First-principles data

r2SCAN + harmonic transition-state theory run on near-interface indium dangling bond (backed by two arsenic atoms and one oxygen atom) in a stack of HfO2 on indium-terminated InAs(001), 0.3 Å into the InAs from interface 1, the upper cation-terminated (001) face of InAs against HfO2, total charge 0, reaction: In• + NH3 → In-NH2 + H (remark: one path at one site in one model; the released atom ends up bonded, not free; only H's modes are counted, with one too many at the saddle; no tunnelling; not checked against measurements) finished: reverse H/D kinetic isotope effect at 125 °C = 1.3, reverse H/D kinetic isotope effect at 400 °C = 1.1
r2SCAN + harmonic transition-state theory run on O vacancy in the interfacial region between Al2O3 and the As-terminated GaAs(001) substrate, 5.9 Å into the amorphous Al2O3 from interface 1, the upper As-terminated (001) face of GaAs against Al2O3, total charge +1, reaction: H in the O vacancy → the vacancy + H on a nearby anion (remark: one path at one site in one model; may include a change elsewhere in the stack; the products have a lower arrangement; only H's modes are counted; no tunnelling; not checked against measurements) finished: reverse H/D kinetic isotope effect at 125 °C = 4.4, reverse H/D kinetic isotope effect at 400 °C = 2.5